## Mg$_3$BN$_3$ (magnesium boronitride) (space group P6$_3$/m, no. 176)
r2SCAN results
hole eff. mass (directional harmonic avg.): 1.912 m_e
energy relative to the P4/mmm phase: -25.36 meV per atom

## SrMg$_2$P$_2$O$_8$ (space group P$\bar{3}$, no. 147)
PBEsol results
average volume per atom: 14.3 A^3/atom

## NaCrTiS$_4$ (space group Cm, no. 8), pressure: 10 GPa
HSE06 results
remark: without LO-TO splitting
highest-frequency Γ mode without LO–TO splitting: 446 cm^-1

## PtSnSeS$_2$ (space group C2/m, no. 12)
rVV10 results
hole eff. mass (directional harmonic avg.): 1.010 m_e
Hill shear modulus: 11.41 GPa
VRH Young's modulus: 30.53 GPa
ν$_H$: 0.338

## MgCdZn$_2$S$_4$ (space group R3m, no. 160), -2.4% [11$\bar{2}$0] uniaxial strain
LDA results
theoretical band gap: 1.69 eV

## ordered AlAs$_{0.4}$Sb$_{0.6}$ (space group R3m, no. 160), cell parameters taken from Ga$_5$As$_2$Sb$_3$
HISS results
theoretical minimum vertical band gap: 1.546 eV

## Al$_2$B$_5$N$_6$P (space group R3m, no. 160), (0001) biaxial strain, ε = +3%
HSE06 results
average volume per atom: 8.3 A^3/atom

## V$_6$Mo$_3$MnCr$_2$ (space group Cmmm, no. 65)
PBEsol results
formation energy: -0.12 eV/atom